| crystal | symmetry | system | method | result |
|---|---|---|---|---|
| lead zirconate | Amm2 | (031) slab | DFT (r2SCAN) | surface formation energy 1.09 J m⁻² |
| K7Sr2Te3 | P-3m1 | spin-orbit: if heavy | the Boltzmann equation for a metal (on r2SCAN's electron-phonon coupling, with PBEsol's spin-orbit correction) | phonon contribution to the electrical resistivity at 300 K at the r2SCAN level, with any spin-orbit coupling (SOC) correction included 13.93 uOhm cm; ρ_el-ph (T = 300 K, lowest-resistivity direction) 9.31 uOhm cm; electrical resistivity anisotropy ratio (max/min) 189.33; electron λ_mfp (300 K, r2SCAN, any SOC correction applied) 30.6 nm; Drude momentum relaxation time of electrons at 300 K in r2SCAN, with any spin-orbit coupling correction included 55.0 fs; electrical resistivity of a square nanowire 8 nm wide at 300 K (r2SCAN, with any SOC correction) 33.0 uOhm cm |